Simulation summary

Formula & Symmetry & System & Functional & Result \\
\hline
LiLa2AuO2Te2 & P-4m2 & - & DFT (PBEsol) & atomic volume 20.9 Å^3/atom \\
rhombohedral SnSi6C2Ge5 & R3m & - & DFT (PBEsol) & bulk elastic modulus 91 GPa \\
ω-Ta & P6/mmm & - & DFT (PBEsol) & DOS near EF (about ±0.2 eV) 1.025 states/eV per atom; mean carrier speed at the Fermi energy 4.671 10⁵ m/s \\
monoclinic NaLiH4O2BrI & Pm & - & MACE-MPA-0 (machine-learned potential) & heat of formation -1.34 eV/atom \\
tetragonal LaSeBr & P4/nmm & - & r2SCAN+D3(BJ) & atomic volume 27.3 Å^3/atom \\
tetragonal LiCo2GaSe4 & I-42m & - & mBJ & computed electronic band gap 2.52 eV \\
rhombohedral Cd3Zn2SSe4 & R3m & - & HISS & atomic volume 25.4 Å^3/atom \\
orthorhombic Cd2PbZnSTe3 & Amm2 & fixed Cd2HgZnSTe3 cell & DFT (PBEsol) & lowest Γ-point phonon frequency excluding acoustic modes (imaginary reported as negative) -30.37 cm⁻¹ \\
cubic MgHfCoGa & F-43m & - & revTPSS & atomic volume 15.5 Å^3/atom \\
half-Heusler HfPtGe & F-43m & - & DFT-LDA & lowest Γ-point phonon frequency excluding acoustic modes (imaginary reported as negative) 176.6 cm⁻¹ \\
trigonal WTiSiC3 & P3m1 & - & vdW-DF2 & DOS near EF (about ±0.2 eV) 0.424 states/eV per atom \\
rhombohedral Sc2SbTe & R-3m & - & r2SCAN meta-GGA & product of resistivity and electron mean free path in the ab plane 16.05 10⁻¹⁶ Ω m²; c-axis resistivity–mean free path product 19.26 10⁻¹⁶ Ω m² \\
tetragonal Sc2Pt4Cu2B & I4/mmm & - & r2SCAN meta-GGA & calculated density 12.75 g cm⁻³; mean nearest-neighbour (NN) spacing 2.260 Å; lattice parameter along the a axis 5.781 Å; c 7.858 Å; average Pt-site bond length (first coordination sphere) 2.090 Å \\
triclinic SnGe7Si4 & P1 & (001) biaxial strain, ε = +1.6% & HISS+SOC & atomic volume 22.9 Å^3/atom \\
trigonal GaAlAsSb & P3m1 & at 4 GPa & r2SCAN meta-GGA & volumetric strain -5.424 % \\
cubic Ca2AgCd & Fm-3m & fixed Ca2AgIn cell & HSE12s & computed electronic band gap 0.00 eV \\